Computed values

Formula & Case & Theory & Remark & ¹⁷O NMR quadrupolar coupling parameter C_Q [MHz] \\
\hline
a-InGaZnO$_4$ (low density, 4.75 g/cc) & O atom (bonded to 2 In and 1 Ga; 2.82 Å from the defect) at an O vacancy (charge 0; the missing O was bonded to 2 Ga and 1 Zn; nearest metals Zn at 1.3 Å, Ga at 1.6 Å, Ga at 1.7 Å, Ga at 3.5 Å and In at 3.8 Å) & LAK on r²SCAN geometries & such values missed their lab check; a learned potential made the glass; the sign means little, as η is near 1 & 4.24 \\